DFT results

| crystal | case | theory | remark | result |
|---|---|---|---|---|
| Mo(110) surface reaction step Al(CH3)3Cl(s) + MoCl3(s) → Al(CH3)2Cl(s) + Mo(CH3)Cl3(s), with (s) denoting an adsorbed surface species | - | r2SCAN+rVV10//rev-vdW-DF2 | this method puts whole depositions too far uphill; a pose with a barely broken bond is lower; a bond is so stretched that an adsorbate may be little more than its pieces | reaction energy E_rxn, non-interacting separate adsorbates -1.63 eV |
| reaction Al(CH3)(Cp)* → Al(CH3)* + (Cp)* on Al-terminated θ-CuAl2(001) | - | r2SCAN+rVV10//rev-vdW-DF2 | this method puts whole depositions too far uphill; a bond is so stretched that an adsorbate may be little more than its pieces | reaction energy E_rxn, non-interacting separate adsorbates -0.20 eV |
| reaction Ti(CH3CH(CH3)O)4(NH3)* → Ti(CH3CH(CH3)O)3(NH3)* + CH3CH(CH3)O* on N/Ti-terminated TiN(100) | - | r2SCAN+rVV10//rev-vdW-DF2 | this method puts whole depositions too far uphill | reaction energy E_rxn, non-interacting separate adsorbates 0.94 eV |
| dissociation of adsorbed AlH2Cl into AlH2* and Cl* on Al-terminated RuAl(100) | - | optB88-vdW//rev-vdW-DF2 | this method puts whole depositions too far uphill | reaction energy E_rxn, non-interacting separate adsorbates 0.18 eV |
| amorphous Al2O3 with 7.2 OH/nm² | reaction [C4H10N]* + MoO2Cl2 → Cl* + [C4H10N]MoO2Cl* at a full inhibitor layer of butylamine (bound by BuNH2 + OH* → C4H10N* + H2O; 3.6 per nm²), less one molecule per cell,, simulation cell cross-section 1.11 nm² | optB88-vdW//r2SCAN+rVV10 | not checked against measurements; one patch of a glass that a learned potential made; other bonds change too; the slab has a lower form | final-state energy with products adsorbed, relative to reactants at infinite separation -1.77 eV; reaction energy between isolated reactants and isolated products 0.49 eV |
| bare W(110) surface | reaction RuO4 → RuO3* + O* (dissociative adsorption), periodic surface cell, 1.13 nm² | RPBE//r2SCAN+rVV10 | not checked against measurements; other bonds change too | ΔE_rxn from the separated reactants to the product -6.97 eV |
| reaction Ni(EtCp)2* → Ni(EtCp)* + (EtCp)* on Ni-terminated δ-Ni2Si(100) (axes b < a < c) | - | optB88-vdW//rev-vdW-DF2 | this method puts whole depositions too far uphill | reaction energy E_rxn, non-interacting separate adsorbates -2.36 eV |
| a-Si3N4 with an areal density of 4.3 per nm² for NH2 and 4.3 per nm² for NH | reaction N-H* + Hf(NMe2)4 → N-Hf(NMe2)3* + HNMe2 (Hf(NMe2)4 = tetrakis(dimethylamido)hafnium) at a full inhibitor layer of trichloro(propyl)silane (bound by Si(nPr)Cl3 + H* → SiC3H7Cl2* + HCl; 2.6 per nm²), simulation cell cross-section 1.16 nm² | HSE06-D3(BJ)//r2SCAN+rVV10 | not checked against measurements; its edge-sharing tetrahedra may be unusually reactive; one patch of a glass that a learned potential made; the separated products may be too high; the slab has a lower form | reaction energy between isolated reactants and isolated products 0.06 eV |
| *Al(CH3)Br2 → *Al(CH3)Br + *Br on the Al/Sc-terminated Al3Sc(111) facet | - | rev-vdW-DF2 | this method puts whole depositions too far uphill | reaction energy E_rxn, non-interacting separate adsorbates -0.19 eV |
| CH2CH(C)O + O → CHCH(C)O + OH reaction with all species adsorbed on Rh(211) | - | rev-vdW-DF2 | not checked against measurements | reaction energy E_rxn, non-interacting separate adsorbates 0.10 eV |
| SiHI3* → SiI3* + H* on Cu(111) | - | optB88-vdW//rev-vdW-DF2 | not checked against measurements | reaction energy E_rxn, non-interacting separate adsorbates -0.95 eV |
| NH3 + I → NH2 + HI reaction with all species adsorbed on Ir(111) | - | RPBE//rev-vdW-DF2 | not checked against measurements | reaction energy E_rxn, non-interacting separate adsorbates 2.07 eV |
| Ru(CH2CHCHCH2) + O → Ru(CH2CHCHCH) + OH reaction with all species adsorbed on Ru(10-11) | - | r2SCAN+rVV10//rev-vdW-DF2 | this method puts whole depositions too far uphill | reaction energy E_rxn, non-interacting separate adsorbates 0.11 eV |
| amorphous SiO2 with 4.1 OH/nm² | reaction [C4H12NSi]* + Ru(C6H6)(chd) → [C4H12NSi]Ru(C6H6)* + chd (Ru(C6H6)(chd) = (benzene)(1,3-cyclohexadiene)ruthenium) at a full inhibitor layer of bis(dimethylamino)dimethylsilane (bound by SiMe2(NMe2)2 + H* → SiC4H12N* + C2H7N; 2.1 per nm²), less one molecule per cell,, simulation cell cross-section 1.45 nm² | HSE06-D3(BJ)//r2SCAN+rVV10 | not checked against measurements; one patch of a glass that a learned potential made; the reference layer relaxed to a lower form; the slab has a lower form | reaction energy between isolated reactants and isolated products 2.20 eV |
| reaction Ni(Me-amd)* → Ni* + Me-amd* on Si-terminated NiSi2(111) | Me-amd: N,N'-dimethylacetamidinate | RPBE//rev-vdW-DF2 | this method puts whole depositions too far uphill | reaction energy E_rxn, non-interacting separate adsorbates 0.49 eV |
| dissociation step *CoH(PF3)4 → *CoH(PF3)3 + *PF3 on the (100) facet of CoSi terminated by both Co and Si | - | RPBE//rev-vdW-DF2 | this method puts whole depositions too far uphill | reaction energy E_rxn, non-interacting separate adsorbates -2.07 eV |